DFT results

Compound  System  Method  F–Si bond length at the defect [Å]
4H-carborundum  V_Si–F_C pair, 4H, q = -2, point group C1 (approximately Cs)  HSE06 at r2SCAN's lattice  1.625